HSE06 gives ordered Hg0.5Zn0.5Se (I-42d) a formation energy of -0.59 eV per atom.
GGA-PBEsol gives Lu2Sc4TaO12 (P1) a formation energy of -3.38 eV per atom.
PET-OMAD-S (machine-learned potential) gives ordered Ge0.4Si0.6 (R-3m) a formation energy of 0.01 eV per atom.
rVV10 gives BSeF (Amm2) a formation energy of -1.24 eV per atom.